DFT results

Compound  Space group  Method  Cell volume per atom [Å^3/atom]
Zr₃In₂S₆  C2/m  PBEsol  22.5